Computed values

1. Zr6AlSn2 [P-62m, hexagonal]: r²SCAN electric field gradient V_zz at Al -1.21 ×10²¹ V/m², Al-site field-gradient asymmetry parameter 0.00, absolute value of eQV_zz/h at the aluminum nucleus 4.28 MHz, highest NQR transition frequency for Al 1.28 MHz, electric field gradient V_zz at Sn 11.6 ×10²¹ V/m², Sn-site field-gradient asymmetry parameter 0.00
2. Rb2PBr5 [I4mm, tetragonal]: r²SCAN+rVV10 electric field gradient V_zz at Rb -0.90 ×10²¹ V/m², Rb-site field-gradient asymmetry parameter 0.82, absolute value of eQV_zz/h at the rubidium nucleus 2.90 MHz, highest NQR transition frequency for Rb 1.61 MHz, electric field gradient V_zz at P -4.12 ×10²¹ V/m², P-site field-gradient asymmetry parameter 0.00